DFT results

Crystal & Space group & Case & Method & Result \\
\hline
ordered In$_{1.5}$Al$_{0.5}$NAs(010) slab & Cm & slab thickness = 9.1 Å & r2SCAN & ionization energy 4.8 eV \\
MoCo2Pt & I-4m2 & (100) surface, 7.3 Å film & PBEsol & vacuum work function 5.0 eV \\
Pt$_{2}$LaSrP$_{2}$(11-20) slab & P-3m1 & slab thickness = 6.2 Å & r2SCAN & nearest-neighbor distance averaged over all atoms 2.589 Å; film thickness (nucleus to nucleus) 4.262 Å; shortest interatomic distance 2.317 Å \\
ordered Zr$_{3}$NiSi$_{2.5}$Ge$_{0.5}$ & P1 & far configuration & HSE12s & N(E) within ~0.4 eV of E$_{F}$ 0.368 states/eV per atom \\